First-principles data

r²SCAN with HSE06 band edges run on NbB/c-BN(001) (remark: this method failed its lab check) finished: electron barrier = 2.66 eV, hole barrier = 3.12 eV
r²SCAN with HSE06 band edges run on WNi4/H-terminated diamond(110) (remark: this method failed its lab check) finished: electron barrier = 4.86 eV, hole barrier = 0.44 eV
r²SCAN+rVV10 with HSE06 band edges run on I4/mmm Ba2ZrS4(001) covered by Fm-3m TaC(100) (remark: this method failed a lab check: a barrier's change between two metals on one substrate) finished: electron barrier = -0.17 eV, hole barrier = 1.53 eV
r²SCAN with HSE06 band edges run on TiTe/6H-SiC(0001) (remark: this method failed its lab check) finished: electron barrier = 0.42 eV, hole barrier = 2.49 eV
r²SCAN with HSE06 band edges run on IrSn2/GaAs(001) (remark: this method failed its lab check) finished: electron barrier = 0.78 eV, hole barrier = 0.45 eV
r²SCAN+rVV10 with HSE06 band edges run on Ga(010) on YVO4(110) (zircon structure) finished: electron barrier = 0.35 eV
r²SCAN with hybrid band edges run on a-AlScO3/4H-SiC interface (remark: a learned potential made the glass; this method failed a lab check: barrier for electrons) finished: electron barrier = 1.083 eV
r²SCAN with hybrid band edges run on a-Ti0.9Sn0.1O2/GaN interface (remark: a learned potential made the glass; this method failed a lab check: barrier for electrons) finished: electron barrier = 0.514 eV
r²SCAN with HSE06 band edges run on ZrGa/AlN(0001) (remark: this method failed its lab check) finished: electron barrier = 2.44 eV, hole barrier = 3.17 eV
r²SCAN+rVV10 with HSE06 band edges run on I4/mmm WSi2(001) on P213 OsSi(100) (remark: this method failed a lab check: a barrier's change between two metals on one substrate) finished: electron barrier = 0.71 eV, hole barrier = 0.09 eV
r²SCAN with HSE06 band edges run on Ti5Si3/AlAs(110) (remark: this method failed a lab check: a barrier's change between two contacts on one III–V crystal; this method failed a lab check: a barrier's change between two nitrides or other such compounds on Si or Ge) finished: electron barrier = 0.73 eV, hole barrier = 1.27 eV
r²SCAN+rVV10 with HSE06 band edges run on Ir(111) coating on Cu2O(111) finished: electron barrier = 1.19 eV